First-principles data

RPBE ΔSCF on r2SCAN+rVV10 geometries run on bare Pd(111), Mg atom (in C5H5Mg; bonded to 5 C, and to 3 Pd of the surface) of reacted MgCp2 (split into C5H5Mg (on Pd) and C5H5 (on Pd)), coverage 0.95 per nm² (remark: not checked against measurements; other products may be lower) finished: core-level Mg 2p3/2 binding-energy shift (relative to Mg bonded to 10 C in gaseous MgCp2, after adding the adsorbate-free surface's work function) = -2.07 eV